1. InGa₂P₃ in C2/m, (1 0 0)-oriented surface, d_slab = 11.9 Å: PET-OMat-S (machine-learned potential) surface formation energy 0.65 J/m²
2. RbAuTe in P6₃/mmc, (112̄0)-oriented surface, d_slab = 9.4 Å: rSCAN (remark: doubtful: it includes the strain energy of another functional's geometry) surface formation energy 0.20 J/m²
3. LaRhSi₂ in P2₁/m, (0 1 0)-oriented surface, d_slab = 8.2 Å: optB88-vdW (remark: doubtful: it includes the strain energy of another functional's geometry) surface formation energy 1.28 J/m²
4. Ta₄AuC₂As in P6̄m2, (112̄0)-oriented surface, d_slab = 6.5 Å: r²SCAN surface formation energy 2.50 J/m²